{"formula": "As1 Bi1 Ga2", "sg": "I4̄2d", "case": "(110) surface, thickness t = 6.4 Å", "xc": "r²SCAN", "avg. NN distance r_NN [Å]": 2.517, "distance between the top and bottom atomic planes of the slab [Å]": 5.031, "minimum interatomic distance [Å]": 2.422}